First-principles data

When an O atom (bonded to 2 O) of intact adsorbed O3 on a-Si₃N₄ with 4.3 NH₂ sites and 4.3 NH sites per nm² of surface (0.86 nm⁻² coverage) is calculated with PBEsol ΔSCF on r²SCAN+rVV10 geometries (remark: not checked against measurements; one small patch, and a learned potential made the glass; the surface is metastable, as it has a lower form; at best metastable, as a reacted form is lower; less sure, as electrons probably drifted into a level that the hole pulls down), the core-level O 1s binding-energy shift (relative to O bonded to 2 O in gaseous O3) is -9.40 eV. We ran DFT-r2SCAN on Mg at the Σ11 (332)[1-10] symmetric tilt grain boundary in bcc Mo (one solute atom per 0.93 nm²) (remark: only its sign was checked against measurements) and found that its Rice-Wang strengthening energy per solute atom (positive = strengthening, negative = embrittling), solute in its most stable site on either fracture surface is -1.55 eV and its change in work of separation per unit area (solute at its most stable site on either fracture surface) is -0.27 J/m². When the gas-phase dissociative ionization e⁻ + BCl(OMe) → B(OMe) + Cl⁺ + 2 e⁻ is calculated with B2GP-PLYP-D3(BJ)//ωB97X-D3(BJ) (remark: not checked against measurements), the reaction threshold energy from thermochemistry at 0 K is 16.05 eV. When w-Al₀.₇₅Sc₀.₂₅N:Lu with Lu at 8.33% of cation sites (zero stress, single Al₃₂Sc₁₂Lu₄N₄₈ SQS, lowest-energy unconstrained switching path found, 48 f.u. reversed) is calculated with DFT (LDA) (remark: not checked against measurements), the polarization switching barrier is 63.8 meV per formula unit. We ran DFT-PBEsol on Ru on Mo's site in Mo3Al [Pm-3n] (remark: not checked against measurements) and found that its formation energy above that of the most favorable Ru site, at the Mo-rich extreme where the formation energy of a native defect falls to zero is 0.36 eV, its formation energy above that of the most favorable Ru site, at the Al-rich extreme where the formation energy of a native defect falls to zero is 0.00 eV and its defect formation energy relative to the lowest-energy Ru site, with chemical potentials halfway between their extremes is 0.00 eV. When the two-HF pathway for Hf–O cleavage in the Hf(OH)₃-OHf(OH)₃ model of HfO₂ in aqueous solution (route starting with metal binding of the new group, in 1 M pre-associated etchant with 3 extra explicit solvent waters) is calculated with PBE0-D3(BJ)/SMD//B3LYP-D4 (remark: this method missed its lab check; the metal has fewer neighbors than in many solids, so may react far more easily than its film; the metal may hold too few waters; ωB97M-V's barriers on metals are below measured ones; forms with a further bridge, which can be much lower, were left out), the maximum Gibbs energy rise from the reactants or any minimum to a later transition state at 25 °C is 53.7 kJ mol⁻¹ and the per-bond log10 TST rate (rate in s⁻¹) for 1 M preassociated etchant at T = 25 °C is 3.4. When the reaction C6H6N* + H2 → aniline + H* at a full inhibitor layer of aniline (bound by aniline + OH* → C6H6N* + H2O; 3.6 per nm²) on native cobalt oxide, modelled as wurtzite CoO(0001) with 5.7 bridging OH/nm² (in-plane cell area 1.40 nm², pressure of the gas 10 Pa) is calculated with transition-state theory on HSE06-D3(BJ)//r²SCAN+rVV10 (remark: r2SCAN+rVV10 missed its lab check on layers' densities and losses; the reference surface relaxed to a lower form; the surface rearranged as it relaxed), the log10 of the backward rate constant (s⁻¹) at 250 °C is 9.9, the activation energy from the local Arrhenius slope for gaseous product desorption at 250 °C is 0.98 eV, the log10 of the first-order rate constant for desorption of the gaseous product in s⁻¹ at 250 °C is 8.5 and the log10 of the reactive sticking probability at 250 °C is -8.3. We ran RPBE ΔSCF on r²SCAN+rVV10 geometries on a C atom (bonded to 3 H and Si; one of 3 alike) of intact adsorbed SiMe3(OH) on pristine RuAl(110) (1.00 nm⁻² coverage) (remark: its lab check passed, but had no case like this; the hole is probably overscreened in this small cell; a charge-transfer final state, so the main line may lie higher) and found that its binding energy Eb of the carbon 1s level with respect to the Fermi energy after calibration to one experimental line is 285.21 eV. When Ca_Rh at the ISF on the (111) plane in Rh [Fm3̄m] is calculated with DFT-r2SCAN (remark: not checked against measurements), the segregation energy at the site closest to the fault plane (negative = bound) is -0.256 eV. We ran DFT-r2SCAN on an In atom (bonded to 6 O at 2.10 to 2.36 Å) in amorphous In2O3 (defect-free, quenched sample 2) (remark: such values missed their lab check, which had only other elements; a learned potential made the glass) and found that its ¹¹⁵In nuclear quadrupole coupling constant (C_Q) is -156 MHz and its quadrupolar asymmetry parameter ηQ is 0.49. We ran DFT-HSE06 on a substitutional gold impurity at the silicon site in quartz (SiO₂) [P3₂21] (charge 0, spin 1/2, about C1 symmetry, nucleus: Au with 4 O at 1.88 to 1.92 Å, part of the defect, 1.88 Å from the atom with the most spin) and found that its Voronoi spin population of the atom is 0.278 electrons, its Ns↑ − Ns↓ in the atom's PAW sphere is -0.005 electrons, its atomic p spin population ρp (PAW sphere) is 0.019 electrons and its d contribution to the site's PAW-sphere spin magnetisation is 0.257 electrons. When the gas-phase reaction Se(OH) → Se + OH is calculated with PBE0-D3(BJ), the r(Se-O), leaving ligand, reactant geometry is 1.774 Å, the total Wiberg-Mayer bond order to the leaving ligand is 1.10, the relaxed bond stiffness (inverse compliance) of the bond being cleaved is 412 N/m, the Bader charge of the leaving ligand in the reactant is -0.43 e and the De to unrelaxed fragments is 293 kJ mol⁻¹. When the gas-phase reaction GeBr4 → GeBr3 + Br is calculated with a collision-limit estimate on ωB97M-V//PBE0-D3(BJ) (remark: not checked against measurements), the log10 of the upper limit to the high-pressure-limit rate constant (s⁻¹) at 200 °C is -13.8, the log10 of the upper limit to the high-pressure-limit rate constant (s⁻¹) at 300 °C is -8.3 and the log10 of the upper limit to the high-pressure-limit rate constant (s⁻¹) at 400 °C is -4.4. When the band of the Ge-H stretch of GeH bonded to three Si (one mode per cell) at the reacting site after the step AsH3(g) → AsH2* + H* (at the two atoms of one dimer (bare Si and bare Ge)) on pristine Si(001)(2×1) (A_cell = 2.4 nm²) is calculated with r²SCAN+rVV10 (remark: not checked against measurements; this method's intensities are noisy on Si and Ge, and weak ones by twofold or more; the product may have lower forms), the IR intensity per cell from the dynamic dipole normal to the surface is 20 km/mol. When the reaction HfI* + 3 F* → Hf vacancy + HfF3I(g) at a top Hf atom (originally bonded to already come out onto the surface, 6.3 Å from its site, and has 6 F) on fluorinated (1̄11) facet of m-HfO₂ carrying 18.3 F per square nanometre (1.31 nm² supercell with the surface rebuilt) is calculated with RPBE//r²SCAN+rVV10 (remark: not checked against measurements; the surface has many rebuilt forms, and lower ones may exist; the surface is metastable, as it has a lower form), the energy to desorb the etch product is 0.64 eV. When the polar dissociation of an isolated Rh(C₂H₄)₂ molecule to Rh(C₂H₄)⁻ and C₂H₄⁺ by electron impact is calculated with B2GP-PLYP-D3(BJ)//ωB97X-D3(BJ) (remark: not checked against measurements), the reaction threshold energy from thermochemistry at 0 K is 11.54 eV.